Task: estimate the AM05 result for a 2D form of platinum diselenide.
Answer: electron affinity 4.26 eV

Task: estimate the PBE+D3(BJ) result for Ge$_{3}$O$_{8}$Si in Immm ((001) biaxial strain, ε = +1.5%).
Answer: calculated band-gap energy 1.38 eV